DFT results

Q: What does r2SCAN+rVV10 give for CsNaLiSb in P2<sub>1</sub>/m?
A: The mean atomic volume is 34 A^3/atom.